Simulation summary

At the HSE06@PBE level, YAlO3 (space group R-3c) (-2.4% uniaxial strain along [0001]) shows a calculated electronic band gap of 6.93 eV.
At the r²SCAN level, Mg3Sb2P4 (space group P-43m) (+1.2% biaxial strain in the (001) plane) shows a calculated electronic band gap of 0.00 eV.